Simulation summary

Formula; Space group; System; Method; Work function [eV]
MnIrBr6(010) surface; C2/m; -; r2SCAN meta-GGA; 6.30
LaGeH(130) surface; Cmcm; -; r2SCAN meta-GGA; 3.11
Ni2In3(11-20) surface; P-3m1; treated as non-magnetic; r2SCAN meta-GGA; 4.48
ReNi2(013) surface; Immm; treated as non-magnetic; r2SCAN meta-GGA; 5.44
full-Heusler Co2ZrSn(210) surface; -; -; r2SCAN meta-GGA; 3.88
HfZn2Ga(113) surface; P4/mmm; -; r2SCAN+rVV10; 4.04
Sc6Zr2N; C2/c; (100) surface; r2SCAN meta-GGA; 3.96
IrGeAs(010) surface; P21/c; -; r2SCAN meta-GGA; 5.01